Computed values

crystal & space group & case & functional & remark & result \\
\hline
amorphous In-Zn oxide (In:Zn = 2:1) & - & In atom (bonded to 6 O; 3.89 Å from the defect) at an O vacancy holding two H (charge 0; as two H on metals; the missing O was bonded to 2 In and 2 Zn; nearest metals Zn at 2.1 Å, In at 2.3 Å, In at 2.5 Å, In at 3.0 Å and Zn at 3.3 Å) & r2SCAN meta-GGA & not checked against measurements; a learned potential made the glass; includes a lasting rearrangement of the glass; with the core hole its sign may differ & initial-state In 1s binding energy relative to the average for indium in the defect-free film 0.17 eV; initial-state ΔBE(In 1s) vs. the same atom without the defect 0.07 eV \\
tungsten (W) & Im-3m & ordered Ni-for-W substitution (1 per 16 W sites), W$_{15}$Ni cell in Pm-3m, no net charge, uniaxial-stress tension in [100], other stress components zero & r2SCAN meta-GGA & - & transverse strain ε_[010] under an applied tensile strain of 13.5% -4.3 %; transverse strain ε_[010] under an applied tensile strain of 15% -4.9 %; transverse strain ε_[010] under an applied tensile strain of 17.5% -5.9 % \\
Si$_{28}$B$_6$P$_4$O$_{75}$ model of BPSG with three B and two P for every 14 Si & - & reaction P-O + H2S → P-SH + H-O of one molecule with one P-O bond, at one 1.59 Å bond picked as typical, with the attacked P bonded to 4 O, and the leaving O to 1 P and 1 Si at an angle of 129° to the bond, before the molecule comes & r2SCAN+rVV10 & the glass is a bond-switching model & Bader charge on the attacked P atom 3.75 e; Bader charge of the leaving oxygen -1.60 e \\
Ge–Si bond oxidation in Ge(SiH$_3$)$_2$(OH)-SiH$_3$ (SiGe cluster model) by aqueous H$_2$O$_2$ & - & 3 additional explicit water molecules, 1 M etchant, stepwise oxidation & ωB97M-V/SMD//B3LYP-D4 & this method missed its lab check & electronic energy of the first intermediate relative to the separated reactants (with the bond whole) 19.9 kJ/mol; electronic energy of the second saddle point (H transfer) relative to the separated-reactant asymptote 21.4 kJ/mol; electronic energy of the second intermediate relative to the separated reactants (with the bond whole) -12.0 kJ/mol; electronic energy of the third intermediate relative to the separated reactants (with the bond broken and nothing in its place) -17.5 kJ/mol \\
Ge dangling bond (backed by two Si and one Ge) with added NH2 near the interface of SiO2 on relaxed Si0.5Ge0.5(001) & - & 0.9 angstroms inside the Si$_{0.5}$Ge$_{0.5}$ from interface 1 & HSE06 hybrid DFT & one site in one model; the passivant also bonds to other atoms; its rebonding leaves an atom further out short of a bond & total spin magnetisation in charge state +1 1 μ_B; Hirshfeld spin on the main spin-bearing atom, Ge, q = +1 0.53 μ_B \\
reactant complex of the gas-phase ligand exchange PtH2(CH3)Cp + BH3 → PtH3Cp + BH2CH3 & - & calculated as a singlet & ωB97X-D3(BJ) & - & r_Pt–C (bond cleaved in the reaction) 2.06 Å; Mayer bond order of the reaction's scissile Pt–C bond 0.92; r_B–H (bond cleaved in the reaction) 1.20 Å; Mayer bond order of the reaction's scissile B–H bond 0.97; d(Pt–H) for the bond formed by the reaction 2.86 Å; Mayer bond order of the Pt–H bond formed in the reaction 0.00 \\
amorphous Ga-Zn oxide (Ga:Zn = 2:1) & - & O atom (bonded to 3 Ga at 1.82 to 1.92 Å), defect-free, quenched sample 3 & r2SCAN with semicore states & such values missed their lab check; a learned potential made the glass & ¹⁷O quadrupole coupling C_Q (eQV_zz/h) 5.65 MHz \\
H/Si(100)-(2×1) at 1 ML coverage (one H on each dimerized Si) & - & band of the Si-H stretch of SiH bonded to three Si (the higher in wavenumber of 2 such; one mode per cell) at the reacting site after the step Si-H* + Hf(NEt2)4 → Si-Hf(NEt2)3* + HNEt2, cell area 1.2 nm² & r2SCAN+rVV10 & the product may have lower forms & harmonic frequency 2188 cm-1; anharmonic frequency (Morse estimate) 2111 cm-1; ω$_{harm}$ (D in place of H) 1572 cm-1 \\
V_O defect in the interface region of GeO$_2$ on Ge(111) & - & z = 3.0 Å into a-GeO$_2$ (z = 0 at interface 1), bonding neighbors: 2 Ge & HISS & one site in one model; one charge is only metastable; the same calculation in HSE06 missed its lab check & trap energy E$_T$ − E$_V$ for the +1/0 transition, referenced to the Ge valence band -1.83 eV \\
a (001) superlattice of anatase TiO2 and ZrO2 & - & 5 and 1 cation planes in turn, stress-free, space group C2, the ideal anatase cell's axes a ≤ b & r2SCAN+rVV10 & not checked against measurements; functionals disagree on whether it's polar; the cell is polar, so this may be a frozen ferroelectric's response & P$_{ionic}$ from formal oxidation states 1.6 μC cm⁻² \\
gas-phase ligand exchange Rh(CH2CHCH2)3 + Al(N(CH3)2)3 → Rh(CH2CHCH2)2(N(CH3)2) + Al(CH2CHCH2)(N(CH3)2)2 & - & - & ωB97X-D3(BJ) & - & Rh–N internuclear separation for the new bond in the first-listed product 1.98 Å; Mayer bond index for the Rh-N bond formed in the first product 0.66; Hirshfeld stockholder charge on the first product's rhodium atom 0.40 e; Al–C internuclear separation for the new bond in the second-listed product 1.96 Å; Al-C Mayer BO (bond formed, product 2) 1.14; charge on the aluminum centre in the second product by Hirshfeld partitioning 0.56 e \\
the reaction Rh(CH2CHCH2)(CO)2* → Rh(CO)2* + CH2CHCH2* on Rh(111) precovered with 6.0 NH per nm² & - & 1.01 nm² cell & optB88-vdW//rev-vdW-DF2 & the same calculation in rev-vdW-DF2 missed its lab check on clean surfaces' barriers; the layer rearranges into a higher form than its reference, and a lower one may exist; the barrier may be too high, as the path starts above the reactants' lowest state; DFT didn't follow the whole path & activation barrier relative to the adsorbed reactant 1.33 eV \\
zinc-blende GaAs & F-43m & As on Ga's site next to Zn on Ga's site, charge +1, atom: Ga with 4 As at 2.44 to 2.50 Å, 4.1 Å from the defect & PBEsol ΔSCF on r2SCAN geometries & such values missed their lab check, which had only other elements; one k-point can split like atoms by about 0.3 eV & Ga 2p core-level binding energy shift from the defect-free crystal 0.32 eV \\
BeO & P63mc & wurtzite structure, in tension along [10-10], other stresses relaxed & DFT (PBEsol) & - & Cauchy stress at 15% tensile strain 39.7 GPa; Cauchy stress at 16.2% tensile strain 39.3 GPa; Cauchy stress at 17.5% tensile strain 35.0 GPa \\
GaAlAs2 (P-4m2) with Si on 12.5% of the Al sites (1.4×10²¹ cm⁻³) & - & ordered alloy, periodic array of neutral dopants, at the undoped r2SCAN lattice, no spin-orbit coupling & r2SCAN meta-GGA & not checked against measurements & band velocity renormalization v/v$_{undoped}$ at the Fermi surface (corrected for Brillouin-zone folding) 0.98; Bloch character of the unfolded band at the Fermi energy 90 %; silicon admixture in the band at the Fermi energy 5.5 %; projected weight of the undoped band on the atom to be replaced, at the Fermi surface 1.3 % \\
inverse spinel zinc orthostannate & P4$_1$22 & molybdenum dopant on a zinc site, at the 4a Wyckoff position with 6 O nearest neighbours, average distance 2.13 Å & r2SCAN with HSE06 band edges & a lower state may be missing; a further charge may be stable & most positive thermodynamically stable charge state 4 e; lowest stable charge state 0.00 e \\
gallium zinc oxide (amorphous, 1 Ga per 2 Zn) & - & O atom (of a hydroxyl; neighbours Ga at 1.88 Å (which has 4 O), Zn at 1.96 Å (4 O); H at 0.993 Å; 0.99 Å from the defect) at interstitial H (charge +1; as a hydroxyl; nearest metals Zn at 2.4 Å, Ga at 2.4 Å, Zn at 2.5 Å, Zn at 2.7 Å and Ga at 2.9 Å) & r2SCAN with a full core hole & such values missed their lab check; a learned potential made the glass & O K-edge XANES onset shift (same atom, with defect minus without) 1.87 eV; O K-edge XAS spectral centroid relative to that of the same atom in the absence of the defect 1.12 eV \\
transition state in the aqueous cleavage of the Si-Ge bond of Si(GeH3)3-GeH3 (a cluster model of SiGe) by HF with H3O⁺ & - & 3 further explicit waters, etchant at 1 mol/L, its parts already together, direct path with no adduct; at this point: Si-F forms, Si-Ge breaks and 3 H transfers & B3LYP-D4/C-PCM & - & r(Si–Ge_leaving) 3.434 Å; absolute value of the imaginary frequency 42 cm-1; internuclear distance of the nascent Si–F bond 1.701 Å; ∠(forming bond, bond to LG) 178 deg \\
Ag on Ru's site in amorphous Ru72B28 & - & mean over sites & r2SCAN meta-GGA & not checked against measurements; a learned potential made the glass & E$_f$ of the substitutional defect relative to bulk Ag and bulk Ru 1.46 eV \\
a bilayer of SnSSe (S-Sn-Se from the bottom) in AbC BaC stacking & - & sites lettered from the bottom, anions in capitals & HSE06-D3(BJ) on r2SCAN+rVV10 geometries & not checked against measurements & ΔV (top vacuum − bottom vacuum) 578.0 mV \\
gaseous Ni(Me-amd)(SiH3) & - & Me-amd: N,N'-dimethylacetamidinate & PBE0-D3(BJ)//ωB97X-D3(BJ) & the singlet is spin-contaminated, so the true gap may be twice this & E(singlet) − E(triplet) 28.1 kJ/mol \\
θ-alumina & C2/m & complex formed by a nitrogen dopant on an oxygen site and a nitrogen dopant on an oxygen site, charge +1, spin 1/2, on the O site with 3 Al at a mean 1.79 Å and the O site with 3 Al at a mean 1.79 Å, about C2h symmetry, nucleus: Al with 3 O at 1.73 to 1.76 Å and 1 N at 1.99 Å, 1.99 Å from the atom with the most spin, mean of 4 alike & r2SCAN on HSE06 geometries & this charge is never the stable one; the isotropic part lacks core polarization & ²⁷Al Fermi contact coupling A$_{iso}$ 45.7 MHz; axial part b of the aluminum-27 hyperfine interaction (A∥ = A$_{iso}$ + 2b) 7.15 MHz \\
titanium trialuminide (Al$_3$Ti) & I4/mmm & complex formed by a nitrogen interstitial defect and a missing titanium atom, Strukturbericht D0_22 & r2SCAN meta-GGA & not checked against measurements & ΔE$_f$ relative to the most stable N site (Al-rich limit set by E$_f$ = 0 for a native defect) 0.39 eV; ΔE$_f$ relative to the most stable N site (Ti-rich limit set by E$_f$ = 0 for a native defect) 2.38 eV; relative formation energy of N (most stable site = 0) at chemical potentials midway between the two limits 1.39 eV \\
thermal ALD of Cu on Cu(111) from [CuI]3, then N2H4 & - & doses: 10 Pa for 2 s then 100 Pa for 10 s, with 5 s purges & a mean-field microkinetic model on rev-vdW-DF2 (worse than guessing on published processes) & this model missed its lab check; growth may be false or begin too cold, as the functionals may put it too far downhill; no growth of Cu & net Cu growth per cycle at 200 °C 0.00 atoms/nm² \\
carbon (C) & Fd-3m & Bi_C at the ISF on the (111) plane, charge state 0, with its electron or hole retained, as under heavy doping & HSE06 on r2SCAN geometries & not checked against measurements & E$_{seg}$ at the site nearest the fault plane, negative for binding -1.139 eV \\
zinc-blende InP & F-43m & Ga on P's site, charge 0, spin 1, about C3v symmetry, nucleus: In with 3 P at 2.54 to 2.57 Å and 1 Ga at 2.69 Å, 2.69 Å from the atom with the most spin, mean of 3 alike & r2SCAN on HSE06 geometries & the ground state is unsure & spin density integrated over the atom's Voronoi cell 0.167 electrons \\
gallium zinc oxide (amorphous, 5 Ga per 1 Zn) & - & O atom (bonded to 3 Ga; 2.90 Å from the defect) at an O vacancy holding one H (charge -1; as H on metal; the missing O was bonded to 3 Ga; nearest metals Ga at 1.8 Å, Ga at 1.8 Å, Ga at 1.9 Å, Zn at 3.6 Å and Ga at 3.6 Å) & r2SCAN meta-GGA & not checked against measurements; a learned potential made the glass; metals trap two of the electrons; without the cell's charged background, about 0.2 eV higher per unit of positive charge; with the core hole its sign may differ & initial-state O 1s binding energy relative to the average for oxygen in the defect-free film 0.12 eV; initial-state ΔBE(O 1s) vs. the same atom without the defect -0.26 eV \\
reaction tmeda* → CH3N(CH2)CH2CH2N(CH3)CH3* + H* on Al-terminated NiAl(100) & - & tmeda: tetramethylethylenediamine & rev-vdW-DF2 & this method missed its lab check & activation barrier relative to the adsorbed reactant 1.21 eV; E$_a$,app (from the gas-phase reactant) -0.53 eV \\
In2O3 (Ia-3) with I on 1.04% of the O sites (4.8×10²⁰ cm⁻³) & - & periodic array of neutral dopants, at the undoped r2SCAN lattice, no spin-orbit coupling & TASK on r2SCAN geometries & not checked against measurements & E$_F$ relative to the CB edge 0.758 eV \\
a regular Si atom (as a self-trapping site) near the interface of SiO2 on Si(001) (model 4) & - & 2.9 Å into the amorphous SiO2 from interface 1, at a site bonded to 4 O & HSE06 hybrid DFT & one site in one model & total spin magnetisation in charge state 0 0.00 μ_B \\
reaction Mo(CH2CHCH2)Cp(CO)2* → Mo(CH2CHCH)Cp(CO)2* + H* on Mo(110) precovered with 4.6 O per nm² & - & surface cell area 1.75 nm² & harmonic transition-state theory on optB88-vdW//rev-vdW-DF2 & the same calculation in rev-vdW-DF2 missed its lab check on clean surfaces' barriers; any barrier to entering the layer is left out; may be too fast, as any rise to the separated fragments isn't counted & log10 of the probability of reaction per impinging gas molecule at 300 °C, provided the layer does not block it 0.0 \\
amorphous In-Ga-Zn-O (In:Ga:Zn = 2:3:1) & - & O atom (bonded to 2 In and 1 Ga; 3.91 Å from the defect) at an O vacancy holding two H (charge +2; as one H on metal and a hydroxyl; the missing O was bonded to 2 In and 2 Ga; nearest metals Ga at 1.9 Å, Ga at 2.4 Å, In at 2.5 Å, In at 3.0 Å and In at 3.4 Å) & r2SCAN meta-GGA & such values missed their lab check; a learned potential made the glass & ¹⁷O quadrupole coupling C_Q (eQV_zz/h) 4.31 MHz; asymmetry parameter η of the electric field gradient tensor 0.47 \\